We ran PBEsol on r²SCAN geometries on vacancy-assisted Fe migration in trigonal divanadium nitride (V2N) in P-31m, trigonal (on V's site, paired with a vacancy of V) and found that its magnetic moment of the iron atom in the minimum-energy configuration is 0.7 Bohr magnetons.

We ran DFT (r2SCAN) on a Ga atom (bonded to 4 O; 2.81 Å from the defect) at interstitial H (charge -1; as a hydroxyl; nearest metals Zn at 2.3 Å, Ga at 2.3 Å, In at 2.5 Å, Ga at 2.8 Å and Ga at 3.0 Å) in In-Ga-Zn oxide (amorphous, 1:4:1 metal atomic ratio) (remark: such values missed their lab check; a learned potential made the glass; metals trap two of the electrons, and in HSE06 such forms are almost never as stable as charge +1) and found that its C_Q (e²qQ/h) of ⁷¹Ga is -12.5 MHz and its asymmetry ηQ of the quadrupole coupling tensor is 0.88.

We ran PBEsol on r²SCAN geometries on Ag dissolved in hexagonal molybdenum phosphide (MoP) in P-6m2, hexagonal (rich limits set by the pure elements or spontaneous vacancies, ignoring other compounds) (remark: the same calculation in r2SCAN missed its lab check) and found that its activation energy for P-vacancy-mediated diffusion at equilibrium under Mo-rich conditions, referenced to the most stable site is 3.42 eV and its activation energy for P-vacancy-mediated diffusion at equilibrium under P-rich conditions, referenced to the most stable site is 7.19 eV.

We ran hybrid DFT (HSE06) on Nb on Hf's site next to Sr on Hf's site in monoclinic HfO2 in P21/c (charge 0, spin 1/2, about C1 symmetry, nucleus: O with 2 Hf at 2.03 to 2.09 Å, 1 O at 2.08 Å and 1 Sr at 2.37 Å, with the most spin) (remark: this charge is never the stable one) and found that its site-projected net spin of p character (PAW sphere) is 0.469 electrons.